formula	symmetry	system	method	remark	result	experiment
hexagonal titanium dioxide	#194	-	G0W0+BSE	-	E_b (lowest direct exciton) 1.073 eV; lowest optically allowed excitonic transition energy 5.327 eV; refractive index at 589 nm including excitonic effects 1.788	TiO2 (phase not stated): refractive index 2.584 (single crystal); TiO2 (rutile, P42/mnm): exciton binding energy 4 meV, or 0.004 eV (1.6 K, approximate, 1s exciton peak below main edge, wavelength-modulated optical absorption)
RbCuC2	P4/mmm	(110) surface, 6.3 Å film	HSE06+BSE	-	E_b (lowest direct exciton) 1.845 eV; lowest optically allowed excitonic transition energy 1.681 eV	-
triclinic GeAsF5	#1	-	G0W0+BSE	-	E_b (lowest direct exciton) 1.058 eV; lowest optically allowed excitonic transition energy 5.407 eV; refractive index at 589 nm including excitonic effects 1.769	-
TlF	Pmmn	(010) surface, 4.4 Å film	HSE06+BSE	-	E_b (lowest direct exciton) 2.422 eV; lowest optically allowed excitonic transition energy 2.942 eV	-
tetragonal silicon diselenide	#115	2D form, 2 layers thick	HSE06+BSE	-	E_b (lowest direct exciton) 0.627 eV	-
SrB2C2	-	thin film exposing the (100) face, film thickness ca. 8 Å, Miller indices {110} referred to the underlying tetragonal lattice	HSE06+BSE	-	E_b (lowest direct exciton) 0.918 eV; lowest optically allowed excitonic transition energy 1.464 eV	-
trigonal AlGeO3	#162	(10-10) surface plane, 4.2 Å thick film	HSE06+BSE	-	E_b (lowest direct exciton) 1.759 eV; lowest optically allowed excitonic transition energy 2.581 eV	-
monoclinic BiSO3F	#11	(010) surface plane, 3.5 Å thick film	HSE06+BSE	-	E_b (lowest direct exciton) 2.898 eV; lowest optically allowed excitonic transition energy 1.899 eV	-
MoSSe	Pmmn	sheet, 1 layer	HSE06+BSE	-	E_b (lowest direct exciton) 0.519 eV; lowest optically allowed excitonic transition energy 1.618 eV	-
orthorhombic LiCaAs	#62	(001) surface plane, 3.9 Å thick film	HSE06+BSE	-	E_b (lowest direct exciton) 0.893 eV; lowest optically allowed excitonic transition energy 0.548 eV	-
monoclinic HgGeSe	#11	(100) surface plane, 3.9 Å thick film	HSE06+BSE	-	E_b (lowest direct exciton) 0.662 eV	-
orthorhombic ordered Sn0.5Ge0.5S0.5Se0.5	#59	(100) surface plane, 4.0 Å thick film	HSE06+BSE	-	E_b (lowest direct exciton) 0.658 eV; lowest optically allowed excitonic transition energy 1.485 eV	-
monoclinic FrLiAg2S2	#12	-	HSE06+BSE	-	E_b (lowest direct exciton) 0.677 eV; lowest optically allowed excitonic transition energy 2.719 eV; strong-absorption edge at α = 10 × 10⁴ cm⁻¹ 2.575 eV; reflectance R at λ = 589 nm 15.93 %; refractive index at 589 nm 2.329	-
rhombohedral ordered Cs0.5K0.5O4Cl	#166	-	HSE06+BSE	-	E_b (lowest direct exciton) 2.556 eV; refractive index at 589 nm including excitonic effects 1.563	-
orthorhombic La2Sc2O4SeS	#38	-	HSE06+BSE	doubtful	E_b (lowest direct exciton) 0.389 eV; lowest optically allowed excitonic transition energy 3.025 eV; refractive index at 589 nm including excitonic effects 2.622	-
CaO2	Pa-3	-	HSE06+BSE	-	E_b (lowest direct exciton) 2.619 eV; lowest optically allowed excitonic transition energy 3.204 eV; refractive index at 589 nm including excitonic effects 1.793	CaO2 (tetragonal, I4/mmm): refractive index 1.895 (at 589 nm)
triclinic Zn3P2O8	#2	-	HSE06+BSE	-	E_b (lowest direct exciton) 0.761 eV; reflectance R at λ = 589 nm 7.536 %; refractive index at 589 nm 1.757	-
CdI2	P-3m1	sheet, 2 layers	HSE06+BSE	-	E_b (lowest direct exciton) 0.765 eV; lowest optically allowed excitonic transition energy 3.108 eV	-
orthorhombic Lu3NbO7	#63	-	HSE06+BSE	doubtful	E_b (lowest direct exciton) 0.585 eV; lowest optically allowed excitonic transition energy 4.013 eV; refractive index at 589 nm including excitonic effects 2.250	-
monoclinic Ca3Nb2O8	#12	-	HSE06+BSE	-	E_b (lowest direct exciton) 1.273 eV; lowest optically allowed excitonic transition energy 4.770 eV; refractive index at 589 nm including excitonic effects 1.988	-
orthorhombic Ge2TiSiO8	#47	-	G0W0+BSE	-	E_b (lowest direct exciton) 0.510 eV; refractive index at 589 nm including excitonic effects 2.037	-
monoclinic ordered Na0.25Li0.75N3	#12	-	HSE06+BSE	-	E_b (lowest direct exciton) 2.830 eV	-
VSe2H	R3m	sheet, 1 layer	HSE06+BSE	-	E_b (lowest direct exciton) 0.554 eV; lowest optically allowed excitonic transition energy 2.015 eV	-
α-LiAlO2	R-3m	-	G0W0+BSE	-	E_b (lowest direct exciton) 0.672 eV; lowest optically allowed excitonic transition energy 8.601 eV; refractive index at 589 nm including excitonic effects 1.735	LiAlO2 (phase not stated): refractive index 1.606 (at 589 nm, along c)